rutile MgF2 [P42/mnm], C on F's site by DD-RSH-CAM (remark: this charge state isn't settled) -> nearest-neighbour C–Mg distance, charge state -3 2.08 Å, C off-site displacement, q = -3 1.23 Å